* atomic Co adsorbed on Co/Si-terminated CoSi(100) precovered with 13.7 Si per nm², 1.17 nm² cell: rev-vdW-DF2 (remark: this method missed its lab check on clean surfaces) E_f vs. bulk Co -0.36 eV, E_ads − E_ads(clean surface), positive if weaker -1.48 eV
* Mo(110) with adsorbed SiH₂OC(CH₃)(CHC(CH₃)(O)): rev-vdW-DF2 (remark: this method missed its lab check) reaction energy of formation from gaseous CH₄, H₂O, SiH₄ and H₂ 1.03 eV
* CH₃CNC* on Ru(101̄5): optB88-vdW//rev-vdW-DF2 (remark: the same calculation in rev-vdW-DF2 missed its lab check) E_f [CH₄(g)/NH₃(g)/H₂(g) reference] 2.73 eV
* interstitial N₂ molecule in a-GaZnO with Ga:Zn = 5:1, at a site beside a void where it rests at charge 0 as an N2 molecule, with N bonded to no metal, and N bonded to Zn at 2.44 Å, Fermi level at the conduction band minimum, against N2 gas: HISS (remark: a learned potential made the glass; not checked against measurements; without dispersion; one site in one model) E_form, charge state 0 1.83 eV
* CCHCHCC* on Al/Ni-terminated NiAl(110): RPBE//rev-vdW-DF2 (remark: the same calculation in rev-vdW-DF2 missed its lab check) E_f (vs. CH₄(g), H₂(g)) 8.82 eV
* Ti(HCl)(NH2) adsorbed on N/Ti-terminated TiN(100): rev-vdW-DF2 (remark: this method missed its lab check; some starts fell apart, so it may be short-lived) formation energy relative to Ti(s), HCl(g), NH₃(g) and H₂(g) -0.21 eV
* cyclo[CH(SiCl₂)CHCHCHCH] adsorbed on silicon-terminated C54-TiSi₂(111): rev-vdW-DF2 (remark: this method missed its lab check) reaction energy of formation from gaseous HCl, SiH₄, CH₄ and H₂ 3.22 eV
* intact N₂ molecule in the interstitial space of amorphous In–Ga–Zn oxide (In/Ga/Zn = 1/2/1), at a site beside a void where it rests at charge 0 as an N2 molecule, with N bonded to no metal, and N bonded to Zn at 2.46 Å, Fermi level at the conduction band minimum, against N2 gas: HSE06 (relaxed in HSE06) (remark: a learned potential made the glass; not checked against measurements; without dispersion; one site in one model) E_form, charge state 0 0.85 eV
* N on O's site in amorphous InGaZnO4 of low density (5.24 g/cm³), at an O site originally bonded to Ga at 1.82 Å, Zn at 1.90 Å, In at 2.11 Å, Fermi level at the conduction band minimum, against ½N2 and ½O2: DD-PBE0 (remark: a learned potential made the glass; not checked against measurements, and a related check on crystals missed; one site in one model; includes a lasting rearrangement of the glass) E_form, charge state -1 3.31 eV
* CH₃C(CH₂)(CH₃)N adsorbed on the (101̄2) facet of TaSi₂ with Si as the terminating layer: RPBE//rev-vdW-DF2 (remark: the same calculation in rev-vdW-DF2 missed its lab check) E_f [CH₄(g)/NH₃(g)/H₂(g) reference] 3.51 eV
* P_In near the HfO₂/In-terminated InP(001) interface, 3.6 Å into the InP from interface 1, the upper cation-terminated (001) face of InP against HfO2, at a site bonded to 4 P, Fermi level at the VBM of InP, against black P and tetragonal In: r²SCAN (remark: one site in one model; not checked against measurements) E_form(q = 0) 2.64 eV
* O_i at the a-SiO₂/a-InGaZnO₄ interface (model no. 2), 1.1 Å into the amorphous InGaZnO4 from interface 2, bonded to 2 In + 1 Zn at charge +2, bonded to 2 In + 1 Zn at charge -2, Fermi level at the VBM of amorphous InGaZnO4, against O2 molecules: HISS (remark: one site in one model; the defect moves or rebonds away from this site; not checked against measurements) E_form(q = +2) -2.05 eV, E_form(q = +1) -1.15 eV, E_form(q = 0) 0.52 eV
* O interstitial in 10:1:1 (In:Ga:Zn) amorphous In-Ga-Zn oxide, at a site where it rests at charge 0 as a peroxide ion, with O bonded to Zn at 2.00 Å, In at 2.14 Å, and O bonded to In at 2.17 Å, In at 2.41 Å, Fermi level at the conduction band minimum, against ½O2: HISS (remark: a learned potential made the glass; not checked against measurements, and a related check on crystals missed; a single hole may be bound too weakly; one site in one model; a lower form of another sort isn't counted) E_form, charge state -1 -0.12 eV
* self-trapped holes (a peroxide at charge +2) in amorphous In-Ga-Zn oxide (In:Ga:Zn = 3:1:1), on atoms within a few Å of an O site at the top of the valence band, originally bonded to Zn at 1.87 Å, Ga at 1.92 Å, In at 2.03 Å, Fermi level at the conduction band minimum, against the perfect film: HSE (remark: a learned potential made the glass; not checked against measurements, and a related check on crystals missed; a single hole may be bound too weakly; one site in one model) E_form, charge state +1 1.18 eV
* interstitial H near the interface of amorphous HfO2 on amorphous SiO2, 4.0 Å into the amorphous HfO2 from interface 2, bonded to 1 O at charge +1, bonded to 3 Hf at charge -1, Fermi level at the VBM of amorphous HfO2, against H2 molecules: HSE (remark: one site in one model; its depth differs with its charge; not checked against measurements) E_form(q = -1) 4.71 eV
* single F-for-O substitution in an amorphous oxide with cation composition In:Ga:Zn = 2:1:2, at an O site originally bonded to Zn at 2.01 Å, In at 2.08 Å, In at 2.19 Å, In at 2.24 Å, Fermi level at the conduction band minimum, against ½F2 and ½O2: HSE06 (relaxed in HSE06) (remark: a learned potential made the glass; not checked against measurements; one site in one model) E_form, charge state +1 -0.53 eV
* Rh(cod) adsorbed on Rh(211), cod: 1,5-cyclooctadiene: rev-vdW-DF2 (remark: this method missed its lab check) formation energy with Rh(s), CH₄(g) and H₂(g) as reference states 5.67 eV
* interstitial H near the a-Al₂O₃/a-InGaZn₄O₇ interface, 4.0 Å into the amorphous Al2O3 from interface 1, bonded to 1 O at charge +1, bonded to 2 Al at charge -1, Fermi level at the VBM of amorphous InGaZn4O7, against H2 molecules: HISS (remark: one site in one model; not checked against measurements) E_form(q = +1) -3.43 eV, E_form(q = -1) 5.27 eV
* CH3C(C)O adsorbed on Ni(111): r²SCAN+rVV10//rev-vdW-DF2 (remark: the same calculation in rev-vdW-DF2 missed its lab check) E_f [CH₄(g)/H₂O(g)/H₂(g) reference] 3.59 eV
* F on O's site in amorphous Ga-Zn oxide (Ga:Zn = 1:2), at an O site originally bonded to Ga at 1.87 Å, Zn at 1.99 Å, Zn at 2.20 Å, Zn at 2.21 Å, Fermi level at the conduction band minimum, against ½F2 and ½O2: HISS (remark: a learned potential made the glass; not checked against measurements; one site in one model) E_form, charge state +1 -0.24 eV, E_form, charge state -1 -0.62 eV
* single F-for-O substitution in an amorphous oxide with cation composition In:Ga:Zn = 4:1:1, at an O site originally bonded to Zn at 1.96 Å, In at 2.09 Å, In at 2.14 Å, In at 2.20 Å, Fermi level at the conduction band minimum, against ½F2 and ½O2: DD-PBE0 (remark: a learned potential made the glass; not checked against measurements; one site in one model) E_form, charge state +1 -0.94 eV, E_form, charge state -1 1.35 eV
* O interstitial in 1:3:6 (In:Ga:Zn) amorphous In-Ga-Zn oxide, at a site where it rests at charge 0 as a peroxide ion, with O bonded to Ga at 1.94 Å, Ga at 1.97 Å, Zn at 2.35 Å, and O bonded to Zn at 2.06 Å, Zn at 2.32 Å, Zn at 2.49 Å, Fermi level at the conduction band minimum, against ½O2: r²SCAN (remark: a learned potential made the glass; not checked against measurements, and a related check on crystals missed; one site in one model) E_form, charge state -2 -1.46 eV
* SiBr₂N(CH₃)₂ adsorbed on the (110) facet of Mo₃Si with Si as the terminating layer: optB88-vdW//rev-vdW-DF2 (remark: the same calculation in rev-vdW-DF2 missed its lab check) formation energy with gas-phase CH₄, NH₃, SiH₄, HBr and H₂ molecules as reference -2.13 eV
* Ir(111) with adsorbed AlH₂(N(CH₃)₃): rev-vdW-DF2 (remark: this method missed its lab check) formation energy relative to Al(s), CH₄(g), NH₃(g) and H₂(g) -1.46 eV